[rev-vdW-DF2 on r2SCAN+rVV10 geometries] one V atom on free-standing pristine monolayer 1T-SnS2 (remark: the same calculation in r2SCAN+rVV10 missed its lab check): binding energy (at its deepest site, against the free atom, positive if bound) = 6.92 eV, energy relative to the free atom (at the transition state for passing through) = -3.14 eV
[RPBE on rescaled r2SCAN geometries] Al (space group Fm-3m), Mn_Al + O_i defect complex, 3.41 Å pair in a 108-site cell, 2 host atoms common to both first shells, O–Al coordination number 4 (remark: not checked against measurements; takes r2SCAN's k-mesh correction, which is too large for this functional; may not be converged with the k-mesh): binding energy (positive if they attract) = -0.001 eV